According to LDA+U, Ti substituting for Sr in rock-salt strontium oxide (1 in 16) (remark: doubtful: the moment doesn't fit the electron count, so bands are partly filled on this k-mesh) has a net μ_spin per cell of 1.778 μ_B and a largest local magnetic moment (spin contribution) of 1.272 μ_B.